compound & symmetry & case & theory & remark & result \\
\hline
Ta$_{3}$Ni & P4/mmm & - & HSE & - & computed band gap 0.0 eV \\
FeNi2Te4 & C2/m & +2% biaxial strain in the (001) plane & r2SCAN+rVV10 & - & density of electronic states g(E) within roughly 0.2 eV on either side of the Fermi level 0.712 states/eV per atom; strain-induced change in total energy 8.088 meV atom⁻¹; mean in-plane stress (negative in compression) 3.199 GPa \\
La$_{4}$Pd$_{3}$O$_{8}$ & I4/mmm & (001) in-plane biaxial strain of -0.8% & r²SCAN & without LO-TO splitting & highest phonon wavenumber at q = 0 (without LO–TO splitting) 621 cm^-1 \\
Hf$_{2}$TiVN$_{2}$ & Pm & - & GGA-PBEsol & without LO-TO splitting & highest phonon wavenumber at q = 0 (without LO–TO splitting) 596 cm^-1 \\
ordered K$_{0.25}$Rb$_{0.75}$MgBi & I4mm & - & SCAN & - & mean atomic volume 35 Å^3/atom \\
BaTiP$_{2}$S$_{8}$ & P-3 & (0001) in-plane biaxial strain of +3% & HSE & - & computed smallest valence-to-conduction band gap at the same k-point 1.732 eV \\
ordered Hf$_{0.5}$Zr$_{0.5}$Al & Amm2 & - & WC & - & density of electronic states g(E) within roughly 0.2 eV on either side of the Fermi level 0.662 states/eV per atom; mean Fermi velocity ⟨v$_{F}$⟩ 4.227 10⁵ m/s \\
ordered Ba$_{0.25}$Sr$_{0.75}$O & Pm-3m & at 6 gigapascals & GGA-PBEsol & - & computed band gap 2.1 eV \\
TaRuAs & F-43m & - & r²SCAN & - & ρ 11.31 g/cm³; mean nearest-neighbour (NN) spacing 2.572 Å; lattice constant a 5.940 Å; As-site bond length averaged over the 4 nearest neighbours 2.572 Å \\
ordered LaRu$_{2}$Si$_{1.5}$Ge$_{0.5}$N & Amm2 & - & r²SCAN & - & ρ 7.331 g/cm³; mean nearest-neighbour (NN) spacing 2.140 Å; lattice constant a 5.814 Å; cell parameter along the b axis 5.807 Å; lattice constant c 11.63 Å; average distance from Si to the nearest atom 1.738 Å \\
InGa$_{6}$As$_{5}$Sb$_{2}$ & Imm2 & at 3 gigapascals & PET-OMat-S (machine-learned potential) & without LO-TO splitting & highest phonon wavenumber at q = 0 (without LO–TO splitting) 264 cm^-1 \\
HfTi2S6 & P-31m & - & LDA & doubtful: it includes the strain energy of another functional's geometry & ΔH$_{f}$ -1.5 eV/atom \\